six-coordinate site of α-AlF₃(011̄2), reaction Al* + 3 F* + H(Me2amd)(g) → Al vacancy + AlF2(Me2amd)(g) + HF(g) (Me2amd = N,N'-dimethylacetamidinate) at a top Al atom (originally bonded to 6 F), cell area 1.92 nm² by HSE06-D3(BJ)//r2SCAN+rVV10 (remark: r2SCAN+rVV10 missed its lab check on which materials etch) → overall energy of reaction per atom etched 4.82 eV